Calculated properties

ordinary Si-Si bond near the interface between SiO2 and Si(001) (model 3), 1.5 Å into the Si from interface 1, at a site bonded to 1 O + 3 Si, Fermi level at the VBM of Si by HISS (remark: one site in one model; not checked against measurements) => E_f(+2) vs. as-built neutral site 1.21 eV, E_f(0) vs. as-built neutral site 0.00 eV